Simulation summary

compound; space group; system; functional; remark; result
tetragonal YVO4; I41/amd; vanadium self-interstitial; DD-RSH-CAM; further charges may be stable; "transition level above valence band (+4/+3) 1.41 eV; transition level above valence band (+3/+1) 3.11 eV"
Al0.6875Ga0.3125N/In0.1875Al0.8125N on GaN(0001); -; -; HSE06 + SOC; this method failed a lab check: barrier for holes; hole barrier from the first layer into the second 0.005 eV